Simulation summary

crystal	space group	method	volume [Å³ per atom]
ZnIrMoS4	Imm2	DFT-r2SCAN	18